First-principles data

When Ga_In in Hf3In3Rh2 (P31m) (on 1 of 18 sublattice sites) is calculated with r2SCAN+SOC, the density of states within about 0.4 eV of the Fermi level is 0.415 states/eV per atom.
We ran HSE06 on O_i[0] in O6PtRa2Sc (Fm-3m) (40 atoms per supercell) and found that its density of states within about 0.4 eV of the Fermi level is 0.394 states/eV per atom.
When Ir_In[0] in InIr7 (Fm-3m) (32 atoms per supercell) is calculated with HSE06, the density of states within about 0.4 eV of the Fermi level is 0.565 states/eV per atom.
We ran r2SCAN on V_Al[0] (site 1 of 2) in dhcp Al (P63/mmc) (36 atoms per supercell) and found that its density of states within about 0.4 eV of the Fermi level is 0.355 states/eV per atom.
When Zr5Pb3Se (P63/mcm) is calculated with SOGGA, the density of states within about 0.4 eV of the Fermi level is 0.538 states/eV per atom.
When Rh substituting for Zr in AlB2-type ZrB2 (P6/mmm) (1 in 8) is calculated with HSE06, the density of states within about 0.4 eV of the Fermi level is 0.183 states/eV per atom.
We ran HSE06 on Pt2S3 (R-3m) and found that its density of states within about 0.4 eV of the Fermi level is 0.188 states/eV per atom.
When Zr8RhPd3 (P4/mmm) is calculated with r2SCAN+SOC, the density of states within about 0.4 eV of the Fermi level is 0.712 states/eV per atom.
We ran rVV10 on Zr_W (site 2 of 2) in MoSe8TiW2 (Cm) (on 1 of 4 sublattice sites) (remark: doubtful: the cell may not be fully relaxed) and found that its density of states within about 0.4 eV of the Fermi level is 0.615 states/eV per atom.
When V_Ag[0] (site 3 of 3) in Ag5Pt (P4/mmm) (24 atoms per supercell) is calculated with r2SCAN, the density of states within about 0.4 eV of the Fermi level is 0.356 states/eV per atom.
When Sb_Si in Pt3Si2Sr (P6/mmm) (Sb doping level: 8.33%) is calculated with r2SCAN, the density of states within about 0.4 eV of the Fermi level is 0.463 states/eV per atom.
We ran MS-PBEl on Zn_Al (site 2 of 3) in Al5PRu6 (C2/m) (on 1 of 10 sublattice sites) and found that its density of states within about 0.4 eV of the Fermi level is 0.621 states/eV per atom.
When Au substituting for Nb in A15 Nb3Al (Pm-3n) (1 in 24) is calculated with BLYP, the density of states within about 0.4 eV of the Fermi level is 1.062 states/eV per atom.
When Hf6In2Pd (P-62m) is calculated with LDA, the density of states within about 0.4 eV of the Fermi level is 1.001 states/eV per atom.
When a neutral Y vacancy (14-fold site) in Y3Si (Pnma) (32-atom cell) is calculated with HSEsol, the density of states within about 0.4 eV of the Fermi level is 0.909 states/eV per atom.
We ran r2SCAN on Zr_Sc in Pt2ScSi2 (P4/nmm) (on 1 of 8 sublattice sites) and found that its density of states within about 0.4 eV of the Fermi level is 0.409 states/eV per atom.
We ran PBEsol on Pt_Cu[0] (site 2 of 3) in Cu6Pt (R-3m) (28 atoms per supercell) and found that its density of states within about 0.4 eV of the Fermi level is 0.325 states/eV per atom.
We ran PBEsol on MoO8Sr4V (Cmmm) and found that its density of states within about 0.4 eV of the Fermi level is 0.315 states/eV per atom, its spin polarisation near the Fermi level is 27.60 % and its largest spin moment on one atom is 0.815 μB.
When Ti5Ga3 (I4/mcm) is calculated with r2SCAN, the density of states within about 0.4 eV of the Fermi level is 0.686 states/eV per atom, the spin polarisation near the Fermi level is -1.50 % and the largest spin moment on one atom is 0.728 μB.
When a neutral Y-on-Al antisite (site 2 of 2) in Y5ScAl4 (P4/mmm) (40-atom cell) is calculated with vdW-DF2, the density of states within about 0.4 eV of the Fermi level is 0.814 states/eV per atom.
We ran PBEsol on Ti_Nb (14-fold site) in NNb8 (P42/mnm) (on 1 of 32 sublattice sites) and found that its density of states within about 0.4 eV of the Fermi level is 0.915 states/eV per atom.
We ran HSE06 on FeNbTi2 (Cmmm) and found that its density of states within about 0.4 eV of the Fermi level is 0.547 states/eV per atom.
We ran r2SCAN+SOC on Se_O in Cu6LuO8 (I4/mmm) (on 1 of 16 sublattice sites) and found that its density of states within about 0.4 eV of the Fermi level is 0.423 states/eV per atom.
When Cu5Ni5PtW (Cm) is calculated with PBEsol (remark: doubtful: the average over energy may be far from the value at the Fermi level itself, and can even change the other way), the density of states within about 0.4 eV of the Fermi level is 0.618 states/eV per atom.